According to r2SCAN+rVV10, gadolinium-doped wurtzite GaN (33.3% of cation sites) (+1% biaxially strained (0001) film, disorder represented by a single Ga32Gd16N48 SQS, concerted polarization flip through the flat-layered hexagonal structure) (remark: 4f levels left out) has a transition-state cell volume normalized per cation site of 26.61 Å³, an axial ratio c/a of the saddle-point configuration of 1.512 and a computed band-gap energy (at the transition state) of 1.54 eV.
At the r²SCAN level, an In atom (bonded to 5 O; to 6 O without the defect; 2.20 Å from the defect) at an O vacancy (charge 0; the missing O was bonded to 1 In and 3 Zn; nearest metals Zn at 1.8 Å, Zn at 1.9 Å, In at 2.2 Å, Zn at 2.8 Å and Zn at 3.4 Å) in amorphous indium-zinc oxide (1:3 In:Zn) (remark: such values missed their lab check, which had only other elements; a learned potential made the glass) shows a ¹¹⁵In quadrupolar coupling constant C_Q of -285 MHz and an electric field gradient asymmetry parameter of 0.47.
According to PBEsol ΔSCF on r2SCAN+rVV10 geometries, a C atom (in C6H18HfN3; bonded to 3 H and N; one of 6 alike) of the adsorbed product of the step O-H* + Hf(NMe2)4 → O-Hf(NMe2)3* + HNMe2 on TiN(111) with a mixed O/OH termination (O:OH = 2:1) filling all sites of the next N layer (surface coverage 1.08 nm⁻²) (remark: not checked against measurements; an idealized termination; the product may have lower forms; the hole is probably overscreened in this small cell) has a core-level C 1s binding-energy shift (relative to C bonded to 3 H and N in gaseous Hf(NMe2)4, a mean over 8 such atoms, after adding the adsorbate-free surface's work function) of -1.14 eV.
At the RPBE on r2SCAN+rVV10 geometries level, a shorted capacitor of polar (Pca21) HfO2 (111) between Ru(0001) electrodes (6 cation planes thick, hcp Ru strained to fit the film, abrupt single-domain model, polarization counted from cubic fluorite, with 1/2 O removed for each outermost cation at its top interface, at the bottom electrode) (remark: the same calculation in r2SCAN+rVV10 missed its lab check; includes any change in the interface's bonding) shows an n-type Schottky barrier for P away from the electrode relative to P toward it of -0.29 eV.
At the HSE level, a Ru_i center in theta-alumina (in the lowest-lying minimum on its diffusion path) (remark: the supercell may bias an open shell's anisotropy; not checked against measurements) shows a lowest eigenvalue of the elastic dipole tensor in charge state +1, with the Fermi level at the VBM (positive for lattice expansion) of 5.8 eV, an intermediate principal value of the elastic dipole tensor (positive = expansive) for charge state +1, Fermi level at the VBM of 17.2 eV and a highest elastic dipole principal value for the defect with charge +1, Fermi level at the top of the valence band (expansion positive) of 30.0 eV.
At the DD-PBE0 on HSE06 geometries level, a Fe_Hf center in zircon-type hafnium silicate (charge 0, spin 3, about C1 symmetry, nucleus: Hf with 8 O at 2.07 to 2.29 Å, 3.83 Å from the atom with the most spin) (remark: hardly checked against measurements for such a metal; the ground state is unsure; the isotropic part lacks core polarization) shows an isotropic component of the ¹⁷⁷Hf hyperfine tensor of -2.94 MHz and a dipolar ¹⁷⁷Hf hyperfine coupling constant T (A∥ = a_iso + 2T) of -0.14 MHz.
At the rev-vdW-DF2 level, an ordered monolayer of the thiol C12H10S (R-SH → RS* + ½ H2, R = biphenyl-4-yl) on clean iridium (111) surface (grafting density 5.24 molecules/nm², 2 per simulation cell) (remark: not checked against measurements; a thicker slab probably binds a little more strongly) shows a ΔE_rxn per molecule (vs uncoated surface + gas, negative if favourable) of -1.88 eV and a grafting energy per unit area from the vapour onto the ungrafted surface (negative = favourable) of -9.8 eV/nm².
At the r2SCAN+rVV10//rev-vdW-DF2 level, the reaction Al(iPr-amd)(C2H5)* → Al(C2H5)* + iPr-amd* on Al/Cu-terminated θ-CuAl2(101) (iPr-amd: N,N'-diisopropylacetamidinate) (remark: this method puts whole depositions too far uphill) shows an energy of reaction with all species adsorbed separately of 0.39 eV.
At the ωB97M-V//ωB97X-D3(BJ) level, the gas-phase dissociative electron attachment e⁻ + Nb(tBu)F4 → Nb(tBu)F3 + F⁻ (remark: not checked against measurements) shows a thermochemical threshold Eth(0 K) of 1.95 eV.
According to LAK on r2SCAN geometries, an H atom (neighbours Ga at 1.74 Å (which has 3 O), Zn at 1.81 Å (3 O); nearest O at 2.72 and 2.82 Å) at an O vacancy holding one H (charge 0; as H on metal; the missing O was bonded to 2 Ga and 2 Zn; nearest metals Zn at 2.0 Å, Zn at 2.1 Å, Ga at 2.1 Å, Ga at 2.3 Å and Zn at 3.1 Å) in amorphous In-Ga-Zn oxide (In:Ga:Zn = 1:3:6) (remark: not checked against measurements; a learned potential made the glass; this form is never the stable one in HSE06) has an isotropic hyperfine constant A_iso of ¹H of 49.6 MHz, an A_min(¹H) (hyperfine principal value of smallest magnitude) of 45.1 MHz, a principal ¹H hyperfine coupling constant of intermediate magnitude of 46.0 MHz and a principal value of A(¹H) with the largest magnitude of 57.7 MHz.
According to PBEsol on HSE06 geometries, Se on N's site in beta-Si3N4 (P63/m) (charge -2, spin 1/2, on the N site with 3 Si at a mean 1.74 Å, about C1 symmetry, nucleus: Se with 3 Si at 2.33 to 2.75 Å, part of the defect, 2.33 Å from the atom with the most spin) (remark: this charge is never the stable one; the isotropic part lacks core polarization; in a test radical the isotropic part was over 25% off the all-electron value) has a selenium-77 isotropic hfcc of -4.62 MHz and an axial part b of the ⁷⁷Se hyperfine interaction (A∥ = a_iso + 2b) of 77.2 MHz.
At the optB86b-vdW level, 5-layer WS2 in the AbA BaB AcA CaC AcA stacking sequence (site letters run upward through the stack, cations lowercase and anions uppercase) (remark: not checked against measurements; this method probably binds layers somewhat too strongly) shows a binding energy per interface between layers of 25.33 meV Å⁻².
According to HSE, a Fe_i center in Al4Sb3As (P-43m) (chemically ordered alloy) (remark: a lower state may be missing; spin-orbit coupling matters here, and is left out; a less sure level; may be too deep; less sure for a partly filled d or f shell; this method missed its lab check) has a transition level ε(+1/0) measured from the VBM of 1.38 eV and a transition level ε(+1/0) measured down from the CBM of 0.05 eV.
According to HSE, an O vacancy with added 2 H near the interface of Al2O3 on GaN(0001) (2.7 Å into the amorphous Al2O3 from interface 1, the Ga face, (0001), of GaN against Al2O3) (remark: one site in one model; this method missed its lab check) has a Fermi-contact term A_iso for H-1, atom of highest spin density, q = +1 of 809.7 MHz.
At the rev-vdW-DF2 level, the reaction AlCl3* → AlCl2* + Cl* on Al/Ni-terminated NiAl(110) precovered with 3.2 CH2CHCH2 per nm² (0.94 nm² cell) (remark: this method missed its lab check on clean surfaces' barriers; the surface itself rearranges) shows an energy barrier for the surface reaction from the adsorbed initial state of 0.54 eV and a change in apparent activation energy relative to the clean surface, both measured from the gas phase of -0.01 eV.
At the binary-encounter-Bethe (BEB) theory on Hartree-Fock orbitals with an ωB97M-V threshold level, gaseous MnCp(CO)(N2) (name: carbonyl(cyclopentadienyl)(dinitrogen)manganese) (remark: not checked against measurements; a ground state's spin is unsure) shows a peak electron-impact total ionization cross section (TICS) of 18.4 Å² and a position of the maximum in the electron ionisation cross-section of 86 eV.